DFT results

| formula | symmetry | case | theory | remark | result |
|---|---|---|---|---|---|
| NbNO2F6 | C2/m | external pressure of 1 GPa | DD-PBE0 | - | calculated bandgap 9.18 eV |
| Ag4SiGeS6 | P1 | - | TASK | doubtful | reciprocal of the direction-averaged inverse hole effective mass 1.493 mₑ |
| C14H10N2 | P21/c | at 0.5 GPa | PBEsol+D3 | - | calculated minimum vertical band gap 2.341 eV |
| Ag2Cs3I | P4/mmm | - | vdW-DF2 | doubtful | electron effective mass m* 0.37 mₑ |